DFT results

At the TASK level, Si on Ga's site with added H near the interface of Al2O3 on Al0.25Ga0.75N(0001) (at a depth of 3.4 Å in Al₀.₂₅Ga₀.₇₅N, measured from interface 1 between its Ga face (0001) and Al₂O₃) (remark: one site in one model; shallow levels aren't counted; the passivant doesn't stay bonded at the defect) shows a q(EF = E_VBM), Al₀.₂₅Ga₀.₇₅N of 2 e and a stable charge state at the CBM of Al₀.₂₅Ga₀.₇₅N of 0.00 e.